Ca2MgSi2 (C2/m) was studied in r²SCAN, where its CIELAB lightness L* equals 74, its CIE a* equals 0.00, its CIE 1976 b* coordinate equals -4 and its C* equals 4.
Within r²SCAN, LaNiSi (I41md) is found to have a CIELAB lightness L* of 76, a CIE a* of 2, a CIE 1976 b* coordinate of 10 and a C* of 10.
Within r2SCAN+rVV10, AgBi (P21/m) is found to have a CIELAB lightness L* of 85, a CIE a* of -1, a CIE 1976 b* coordinate of 4 and a C* of 4.
Sr3P (R-3m) was studied in r2SCAN+rVV10, where its CIELAB lightness L* equals 59, its CIE a* equals -5, its CIE 1976 b* coordinate equals 13 and its C* equals 14.
TaW7 (R-3m) was studied in r²SCAN, where its CIELAB lightness L* equals 79, its CIE a* equals 1, its CIE 1976 b* coordinate equals 3 and its C* equals 3.
Within r²SCAN, Nb2NiPd (P4/mmm) is found to have a CIELAB lightness L* of 82, a CIE a* of 4, a CIE 1976 b* coordinate of 5 and a C* of 6.
Sc2Zn3Ga2 (C2/m) was studied in r²SCAN, where its CIELAB lightness L* equals 77, its CIE a* equals -2, its CIE 1976 b* coordinate equals 3 and its C* equals 3.
Within r²SCAN, CoIr (C2/m) is found to have a CIELAB lightness L* of 85, a CIE a* of 1, a CIE 1976 b* coordinate of 1 and a C* of 1.
Within r²SCAN, Ti3RuCu2 (P4/mmm) is found to have a CIELAB lightness L* of 75, a CIE a* of 1, a CIE 1976 b* coordinate of 2 and a C* of 2.
Sr3Pt2P3 (Cmcm) was studied in r²SCAN, where its CIELAB lightness L* equals 66, its CIE a* equals -2, its CIE 1976 b* coordinate equals 0.00 and its C* equals 2.
Within r2SCAN+rVV10, IrTeSe (P3m1) is found to have a CIELAB lightness L* of 68, a CIE a* of -2, a CIE 1976 b* coordinate of -6 and a C* of 7.
YGa (Pm-3m) was studied in r²SCAN, where its CIELAB lightness L* equals 83, its CIE a* equals 1, its CIE 1976 b* coordinate equals -3 and its C* equals 3.
Within r²SCAN, SrMg2PtGe (I4mm) is found to have a CIELAB lightness L* of 78, a CIE a* of -1, a CIE 1976 b* coordinate of -2 and a C* of 2.
NiPdSe3 (P21/m) was studied in r²SCAN, where its CIELAB lightness L* equals 76, its CIE a* equals 1, its CIE 1976 b* coordinate equals 5 and its C* equals 5.
Cu2MgAlTe4 (I-42m) was studied in r2SCAN+rVV10, where its CIELAB lightness L* equals 49, its CIE a* equals 0.00, its CIE 1976 b* coordinate equals -13 and its C* equals 13.
Within r²SCAN, Mg9In2Ga (P4/mmm) is found to have a CIELAB lightness L* of 92, a CIE a* of 2, a CIE 1976 b* coordinate of 0.00 and a C* of 2.